monoclinic Ti(CO<sub>3</sub>)<sub>2</sub> [No. 14] | r²SCAN | elastic stiffness C44 18.5 GPa | elastic stiffness C55 13.3 GPa | elastic stiffness C66 63.3 GPa | elastic stiffness C15 23.6 GPa | elastic stiffness C25 16.1 GPa | elastic stiffness C35 7.4 GPa